Q: What does r²SCAN give for Cu2BeSnTe4 (copper beryllium tin telluride) (I-4) (temperature: 600, carriers: holes, doping: 19)?
A: The second-best-axis μp at 600 K computed with AMSET is 123 cm²/Vs, the Fröhlich scattering fraction for holes in the impurity-free crystal at 600 K is 86 %, the polar optical phonon scattering rate of holes in the pure crystal at 600 K is 23.4 per ps, the AMSET-calculated mobility at 600 K for a hole concentration of 10¹⁹ cm⁻³ is 98 cm²/Vs, the hole conductivity σp from AMSET (10¹⁹ holes/cm³, 600 K) is 367 S/cm and the AMSET best-axis power factor S²σ at optimal hole doping at 600 K is 36.9 μW/(cm K²).

Task: estimate the r²SCAN result for Cu2CdSiSe2S2 (C2) (temperature: 600, carriers: holes, doping: 19).
Answer: second-best-axis μp at 600 K computed with AMSET 7 cm²/Vs, Fröhlich scattering fraction for holes in the impurity-free crystal at 600 K 95 %, polar optical phonon scattering rate of holes in the pure crystal at 600 K 175.4 per ps, AMSET-calculated mobility at 600 K for a hole concentration of 10¹⁹ cm⁻³ 5 cm²/Vs, hole conductivity σp from AMSET (10¹⁹ holes/cm³, 600 K) 9 S/cm and AMSET best-axis power factor S²σ at optimal hole doping at 600 K 23.8 μW/(cm K²)

Q: What does r²SCAN give for Sr3Ir(CN)3 (P63/m) (temperature: 600, carriers: holes, doping: 19)?
A: The second-best-axis μp at 600 K computed with AMSET is 0.0 cm²/Vs, the Fröhlich scattering fraction for holes in the impurity-free crystal at 600 K is 92 %, the polar optical phonon scattering rate of holes in the pure crystal at 600 K is 937.1 per ps, the AMSET-calculated mobility at 600 K for a hole concentration of 10¹⁹ cm⁻³ is 0.0 cm²/Vs, the hole conductivity σp from AMSET (10¹⁹ holes/cm³, 600 K) is 1 S/cm and the AMSET best-axis power factor S²σ at optimal hole doping at 600 K is 2.0 μW/(cm K²).

Q: What does r2SCAN+U give for Li2NiO3 (C2/m) (temperature: 600, carriers: holes, doping: 19)?
A: The second-best-axis μp at 600 K computed with AMSET is 1 cm²/Vs, the Fröhlich scattering fraction for holes in the impurity-free crystal at 600 K is 99 %, the polar optical phonon scattering rate of holes in the pure crystal at 600 K is 311.7 per ps, the AMSET-calculated mobility at 600 K for a hole concentration of 10¹⁹ cm⁻³ is 1 cm²/Vs, the hole conductivity σp from AMSET (10¹⁹ holes/cm³, 600 K) is 2 S/cm and the AMSET best-axis power factor S²σ at optimal hole doping at 600 K is 5.3 μW/(cm K²).